[PBEsol] Co2 Ge4 Mn1 Ru1 Sc2 (space group #21) (remark: not the ground state): energy of formation = -0.50 eV per atom
[PBEsol+DMFT] Co1 W1 (space group #123): largest lasting moment of a d shell in the paramagnet = 0.150 μB, largest instantaneous moment of a d shell = 1.470 μB, mass enhancement of the quasiparticles = 1.277
[PBEsol] Al5 As1 P2 Sb2 (space group #160): elastic constant C13 = 36.22 GPa, elastic constant C33 = 133.8 GPa, elastic constant C44 = 31.06 GPa, Poisson's ratio (Hill average) = 0.272, Vickers hardness (empirical estimate) = 5.435 GPa, longitudinal speed of sound in a polycrystal = 5.705 km/s
[r2SCAN] As1 Cs2 F6 Rb1 (space group #225): lowest optical phonon at the zone centre (negative if imaginary) = -74.47 cm⁻¹, mean electronic relative permittivity = 2.390, long-wavelength refractive index (mean over directions) = 1.546, birefringence (extraordinary less ordinary index) = 0.000